Simulation summary

Within r2SCAN+rVV10, a scandium atom occupying a tantalum lattice site in TaRhCo₄ (F4̄3m, cubic) (1 in 4) is found to have a substitution energy E_sub of -0.35 eV.

A tin atom occupying a gallium lattice site (8-fold site) in La₂Pt₄PdGa₃ (C222, orthorhombic) (1 in 9) was studied in r²SCAN, where its substitution energy E_sub equals -0.01 eV.